First-principles data

## SrAgScSe₃ (space group P2₁/m)
r²SCAN results
centre of the most intense infrared absorption band: 164 1/cm
infrared intensity I_IR of the strongest IR-active phonon: 684 km/mol
summed IR intensity ΣI_IR: 1925 km/mol
maximum polar LO phonon wavenumber: 270 1/cm

## MgAl₂Se₄ (space group I4̄)
HSE06 results
electronic dielectric constant: 4.97
refr. index: 2.23
optical anisotropy Δn: 0.031
optical reflectivity at photon energies below E_g: 0.145
electronic polarizability α_e: 23.9 Å³ per formula unit